## PbAl₇Ga₈As₁₅S [Cm], (110) surface
r²SCAN results
specific surface energy: 0.63 J/m2

## Pt₉Rh₂₄Ta₇ [P6̄m2], (0001) surface
r²SCAN results
specific surface energy: 1.55 J/m2

## Bi₄Sb₃Te [Pm], (100) surface
RPBE results
specific surface energy: 0.07 J/m2

## Mg4Sn11Te16 [P4/mmm], (201) surface
r²SCAN+rVV10 results
specific surface energy: 0.35 J/m2